Simulation summary

elementary step CH₃OH* → CH₃* + OH* on Ir(211) at an F precoverage of 12.8 nm⁻², 1.09 nm² cell | harmonic transition-state theory on optB88-vdW//rev-vdW-DF2 (remark: the same calculation in rev-vdW-DF2 missed its lab check on clean surfaces' barriers; the barrier may be far too high, as the path may not begin at the reactant's lowest pose; any barrier to entering the layer is left out) | log10 of the reactive sticking coefficient at 300 °C, neglecting site blocking by the layer -5.7
reaction AlH3(N(CH3)3)* → AlH3* + N(CH3)3* on Mo(110) precovered with 2.9 (CH3)3CN per nm², 1.75 nm² cell | harmonic transition-state theory on RPBE//rev-vdW-DF2 (remark: only an estimate, as no saddle converged; may be too fast, as any rise to the separated fragments isn't counted) | log10 of the reactive sticking coefficient at 300 °C, neglecting site blocking by the layer -4.8
reaction Co(CH₂CHCH₂)(CO)₃* → Co(CO)₃* + CH₂CHCH₂* on Co/Si-terminated CoSi(100) precovered with 2.6 CH₂CHCH₂ per nm², 1.56 nm² cell | harmonic transition-state theory on r2SCAN+rVV10//rev-vdW-DF2 (remark: the same calculation in rev-vdW-DF2 missed its lab check on clean surfaces' barriers; any barrier to entering the layer is left out; the slab's lower magnetic state isn't used; may be too fast, as any rise to the separated fragments isn't counted) | log10 of the reactive sticking coefficient at 300 °C, neglecting site blocking by the layer -1.4
the reaction SiH3N(CH3)2* → SiH2N(CH3)2* + H* on Si-terminated C54-TiSi2(111) precovered with 1.7 C6H6 per nm², 1.82 nm² cell | harmonic transition-state theory on r2SCAN+rVV10//rev-vdW-DF2 (remark: the same calculation in rev-vdW-DF2 missed its lab check on clean surfaces' barriers; any barrier to entering the layer is left out; may be too fast, as any rise to the separated fragments isn't counted) | log10 of the reactive sticking coefficient at 300 °C, neglecting site blocking by the layer 0.0
reaction Rh(C2H4)2(acac)* → Rh(CH3C(O)CHC(CH2)O)(C2H4)2* + H* on Rh(111) precovered with 10.2 O per nm², 1.57 nm² cell, acac: acetylacetonate | harmonic transition-state theory on rev-vdW-DF2 (remark: this method missed its lab check on clean surfaces' barriers; any barrier to entering the layer is left out; may be too fast, as any rise to the separated fragments isn't counted) | log10 of the reactive sticking coefficient at 300 °C, neglecting site blocking by the layer -3.4
SiCl₃OH* → SiCl₃* + OH* on O-precovered, Si-terminated Mo₃Si(110) (11.8 O/nm²), 1.35 nm² cell | harmonic transition-state theory on optB88-vdW//rev-vdW-DF2 (remark: the same calculation in rev-vdW-DF2 missed its lab check on clean surfaces' barriers; the layer has a lower arrangement that the search missed; the surface itself rearranges; only an estimate, as no saddle converged) | log10 of the reactive sticking coefficient at 300 °C, neglecting site blocking by the layer -12.9
elementary step Ru(CH₂CHCHCH₂)(CO)₃* → Ru(CH₂CHCHCH)(CO)₃* + H* on H-covered Ru(0001) with 10.1 preadsorbed H atoms per nm², 1.59 nm² cell | harmonic transition-state theory on RPBE//rev-vdW-DF2 (remark: the search may have missed a lower arrangement of the layer; may be too fast, as any rise to the separated fragments isn't counted) | log10 of the reactive sticking coefficient at 300 °C, neglecting site blocking by the layer -4.0
the reaction Si2H6* → 2 SiH3* on Ni/Si-terminated NiSi(111) precovered with 1.9 (EtCp) per nm², 1.54 nm² cell | harmonic transition-state theory on RPBE//rev-vdW-DF2 (remark: the barrier may be far too high, as the top wasn't joined to the reactant; any barrier to entering the layer is left out; no saddle, as the path falls straight to the products) | log10 of the reactive sticking coefficient at 300 °C, neglecting site blocking by the layer -15.3
the reaction RuCl2(CO)3* → RuCl(CO)3* + Cl* on Ru/Si-terminated CsCl-type RuSi(110) precovered with 4.1 I per nm², 0.97 nm² cell | harmonic transition-state theory on r2SCAN+rVV10//rev-vdW-DF2 (remark: the same calculation in rev-vdW-DF2 missed its lab check on clean surfaces' barriers; any barrier to entering the layer is left out; may be too fast, as any rise to the separated fragments isn't counted) | log10 of the reactive sticking coefficient at 300 °C, neglecting site blocking by the layer 0.0
the reaction Si2Cl6* → SiCl2SiCl3* + Cl* on Si-terminated PtSi(011) (axes b < a < c) precovered with 5.7 Cl per nm², 1.58 nm² cell | harmonic transition-state theory on RPBE//rev-vdW-DF2 (remark: the surface itself rearranges; DFT didn't follow the whole path; may be too fast, as any rise to the separated fragments isn't counted) | log10 of the reactive sticking coefficient at 300 °C, neglecting site blocking by the layer -37.8
the reaction Sc(Me-amd)Cp2* → ScCp2* + Me-amd* on Al/Sc-terminated Al3Sc(111) precovered with 6.9 H per nm², 2.03 nm² cell, Me-amd: N,N'-dimethylacetamidinate | harmonic transition-state theory on RPBE//rev-vdW-DF2 (remark: the search may have missed a lower arrangement of the layer; any barrier to entering the layer is left out; only an estimate, as no saddle converged; may be too fast, as any rise to the separated fragments isn't counted; further bonds break past the saddle) | log10 of the reactive sticking coefficient at 300 °C, neglecting site blocking by the layer -27.9
reaction Cu(hfac)(cod)* → Cu(hfac)* + cod* on Al-terminated θ-CuAl2(001) precovered with 21.9 Cu per nm², 1.83 nm² cell, cod: 1,5-cyclooctadiene, hfac: hexafluoroacetylacetonate | harmonic transition-state theory on r2SCAN+rVV10//rev-vdW-DF2 (remark: the same calculation in rev-vdW-DF2 missed its lab check on clean surfaces' barriers; the barrier may be far too high, as the path may not begin at the reactant's lowest pose; counts from the reactant's rearranged layer; the top may be too high, as its layer is in a higher form than the reactant's; the layer is metastable; only an estimate, as no saddle converged; may be too fast, as any rise to the separated fragments isn't counted) | log10 of the reaction probability per gas-surface collision at 300 °C 0.0